Q: What does GGA-PBE give for a sheet of NbWTeS3 (remark: doubtful: it includes the strain energy of another functional's geometry)?
A: The energy of mixing from NbWS4 and NbWTe4 as such sheets is 18.57 meV/atom.